With B3LYP, we obtain for monoclinic HfTiO₄ (hafnium titanate) (space group C2, monoclinic) (biaxial ε∥ = +2%, (001) plane) a calculated min. direct gap of 4.894 eV. Calculations on tetragonal Mg₂N₂Sr (space group P4mm, tetragonal) (uniaxially strained by -1.5% along [100], zero transverse strain) with DFT (PBEsol) yield a calculated min. direct gap of 1.411 eV.